Simulation summary

cubic Ca-Mg-Ag-La compound CaMgAgLa (F-43m) was studied in HSE06, where its C44 equals 22.14 GPa, its Voigt-Reuss-Hill Poisson ratio ν_VRH equals 0.279, its longitudinal acoustic velocity (polycrystalline average) equals 3.686 km s⁻¹, its speed of sound (shear waves, polycrystal) equals 2.039 km s⁻¹ and its ΘD (elastic) equals 219.9 K.

Within r2SCAN, trigonal Mn2RuC6As6 (P-31m) is found to have a total magnetic moment per atom of 0.7 μ_B/atom.

Within PET-OMat-S (machine-learned potential), monoclinic ordered Hf0.75Zr0.25S2 (P2/m) is found to have a κl,avg (300 K) of 2.551 W/m-K and a lattice thermal conductivity (κxx + κyy + κzz)/3 at 300 K with one isotope per element of 2.559 W/m-K.

monoclinic InAlB2N4 (Pm) (uniaxial strain ∥ [001]: -0.75%) was studied in PET-MAD-S 1.6 (machine-learned potential), where its average volume per atom equals 9 A^3/atom.

Ti2In (P63/mmc) was studied in PBEsol, where its ΔEf equals -0.2 eV/atom.

Within r2SCAN+D3(BJ), tetragonal Au-Pt compound AuPt3 (I4/mmm) is found to have an average volume per atom of 16 A^3/atom.

Within r2SCAN+rVV10, orthorhombic Hf-Zr-Pt-Ga compound HfZr2Pt3Ga3 (Amm2) is found to have a DOS near EF (about ±0.2 eV) of 0.221 states/eV per atom.

rhombohedral InAgSSe (R-3m) was studied in r2SCAN (remark: without LO-TO splitting), where its ω_max(Γ) equals 268 cm⁻¹.

InGa3Al4Sb8 (R3m) was studied in PBEsol, where its isotropic shear modulus μ (Hill approximation) equals 28.34 GPa, its Young's modulus (Voigt–Reuss–Hill average) equals 71.79 GPa, its C11 equals 93.70 GPa, its C12 equals 32.07 GPa, its C13 equals 27.26 GPa and its C33 equals 100.6 GPa.

cubic Cd4SiGeO8 (F-43m) was studied in DD-r2SCANH, where its computed Eg (direct) equals 3.605 eV.

orthorhombic Zr3TaN4 (zirconium tantalum nitride) (Pmm2) was studied in r2SCAN, where its DOS near EF (about ±0.2 eV) equals 0.341 states/eV per atom.

Within EAM (force field), AuCd-type MoPt is found to have an average volume per atom of 16 A^3/atom.

stannite-type Cu2ZnGeTe4 (+1.5% [100] uniaxial strain, lateral dimensions fixed) was studied in PBEsol, where its lowest zone-center optical phonon frequency (negative if imaginary) equals 52.64 cm⁻¹.

Within PBEsol, tetragonal Ti2Si3C5 (I-4m2) is found to have a ΔEf of -0.1 eV/atom.

rhombohedral CdAlSbTe (R3m) was studied in PBEsol, where its C33 equals 88.15 GPa, its C44 equals 18.20 GPa, its Voigt-Reuss-Hill Poisson ratio ν_VRH equals 0.307, its longitudinal acoustic velocity (polycrystalline average) equals 3.823 km s⁻¹, its speed of sound (shear waves, polycrystal) equals 2.016 km s⁻¹ and its ΘD (elastic) equals 212.5 K.

tetragonal MgGeP2 (I-42d) was studied in LC-ωPBE+SOC, where its computed Eg (direct) equals 6.316 eV. In experiments on MgGeP2 (sphalerite, F-43m), the band gap is 2.0 eV.

Within DSH, trigonal CsScGeBr6 (P312) (P = 1 GPa) is found to have a computed Eg of 5.2 eV.

Within PBEsol, monoclinic Sr6Bi3IBr2 (C2/m) is found to have an average volume per atom of 37 A^3/atom.

rhombohedral ordered Ga0.4Sc0.6N (R3m) was studied in PBEsol, where its CBM effective mass equals 0.25 mₑ.

Within HISS, triclinic Na3LuBrCl5 (P1) is found to have a speed of sound (shear waves, polycrystal) of 1.812 km s⁻¹ and a ΘD (elastic) of 200.6 K.

orthorhombic Ba2NiN2 (barium nickel nitride) (Fmmm) was studied in r2SCAN+rVV10, where its total magnetic moment per atom equals 0.0 μ_B/atom.

Cu3AgIn (Cm) was studied in HSE06, where its DOS near EF (about ±0.2 eV) equals 0.226 states/eV per atom.

trigonal SrPbSeO6 (P312) (lattice fixed to that of SrPbTeO6) was studied in PBEsol (remark: without LO-TO splitting), where its ω_max(Γ) equals 617 cm⁻¹.

Within GFN1-xTB (tight binding), tetragonal Ag2CdI4 (I-42m) (biaxially strained by +2.4% in the (100) plane, cell otherwise fixed) is found to have a computed Eg (direct) of 2.741 eV.

tetragonal GaAl2PAs2 (I-4m2) (uniaxial strain ∥ [001]: -1%) was studied in vdW-DF3-opt1, where its average volume per atom equals 22 A^3/atom.

Within PBEsol, orthorhombic In2Ga4AlP7 (indium gallium aluminum phosphide) (Imm2) (uniaxial strain ∥ [100]: +1%) (remark: without LO-TO splitting) is found to have an ω_max(Γ) of 439 cm⁻¹.

Within r2SCAN, Cd3HgS2Se2 (R3m) (+3.38% shear strain between [0001] and [11-20]) is found to have a lowest zone-center optical phonon frequency (negative if imaginary) of 19.52 cm⁻¹.

orthorhombic VW2MoSi8 (vanadium tungsten molybdenum silicide) (Pmmm) was studied in HSE06, where its computed Eg equals 0.0 eV.

Within PBEsol, triclinic Mg2Cd2SeS3 (P1) is found to have a directional harmonic mean hole mass ⟨1/mh*⟩⁻¹ of 0.551 mₑ, an isotropic shear modulus μ (Hill approximation) of 16.48 GPa, a Young's modulus (Voigt–Reuss–Hill average) of 44.42 GPa, a Γ-point frequency of the computational cell's topmost phonon branch of 352.6 cm⁻¹, an energy relative to the composition-weighted average of MgCdSe2 and MgCdS2 in their Pc forms of 12.87 meV per atom and a Voigt-Reuss-Hill Poisson ratio ν_VRH of 0.348.

orthorhombic Si3C (Imm2) (-3% equibiaxial strain in (001)) was studied in CHGNet 0.3.0 (machine-learned potential), where its lowest zone-center optical phonon frequency (negative if imaginary) equals 91.06 cm⁻¹.

Within r2SCAN, trigonal Be3Mn3Se4Te2 (P3m1) (remark: not the ground state) is found to have a DOS near EF (about ±0.4 eV) of 0.197 states/eV per atom, a spin polarisation in the vicinity of the Fermi level of -75.94 % and a largest on-site spin moment of 4.474 μ_B.

cubic Hf3ZrCN3 (Pm-3m) was studied in r2SCAN (remark: without LO-TO splitting), where its ω_max(Γ) equals 566 cm⁻¹.